rock-salt SnSe (space group Fm-3m), Rh substituting for Sn, 1 in 27 by r2SCAN+rVV10 (remark: doubtful: the moment doesn't fit the electron count, so bands are partly filled on this k-mesh) => total spin moment per cell 2.002 μB, largest local magnetic moment (spin contribution) 1.349 μB
TiNbWN3 (space group P3m1), neutral vacant N site (next to 3 Nb and 3 W), 24-atom cell, from the pure elements by DFT-LDA (remark: doubtful: it includes the strain energy of another functional's geometry) => defect formation enthalpy ΔHf 4.84 eV
Ti3Ta4VC4 (space group P3m1), Nb-for-Ti substitution (site 1 of 3), 1 in 12 by r2SCAN meta-GGA => density of electronic states g(E) within roughly 0.4 eV on either side of the Fermi level 0.565 states/eV per atom
CaPd6Bi (space group P4/mmm) by vdW-DF => density of electronic states g(E) within roughly 0.4 eV on either side of the Fermi level 0.467 states/eV per atom
Bi3Se4 (space group R-3m), Zr-for-Bi substitution (site 2 of 2), 1 in 12 by optB88-vdW => density of electronic states g(E) within roughly 0.4 eV on either side of the Fermi level 0.524 states/eV per atom
InAl3P4 (space group Cm), Mg-for-Al substitution (site 3 of 3), 1 in 18 by DFT (PBEsol) => calculated maximum gap around the Fermi energy 1.637 eV, calculated E_LUMO − E_HOMO 0.000 eV
(311)-oriented α-Sn surface (space group Fd-3m), 9.9 Å film, hydrogen-capped by r2SCAN meta-GGA => ionisation energy 4.92 eV
VTe5, P-for-Te substitution (6-fold site) in a sheet, 1 in 30 by HSEsol (remark: doubtful: this k-mesh is coarse for a metal) => workfunction 4.66 eV
Y7Pd2S2 (space group Imm2), (010) surface, 22.3 Å film by HSE06 hybrid DFT => calculated energy band gap 0.00 eV
ScZr4N5, (110) film, about 10 Å thick ({210} on the underlying cubic axes) by BEEF-vdW => workfunction 2.79 eV
(110)-oriented RhGaSb surface (space group F-43m), 10.8 Å film by r2SCAN+rVV10 (remark: doubtful: it includes the strain energy of another functional's geometry) => surface energy σ 1.14 J m⁻²
Ti5Se8 (space group C2/m), neutral vacant Se site (site 1 of 3), 26-atom cell by HSE06 hybrid DFT => density of electronic states g(E) within roughly 0.4 eV on either side of the Fermi level 0.373 states/eV per atom